pyrochlore Gd2Zr2O7
functional: r2SCANh
volume: 13 Å^3/atom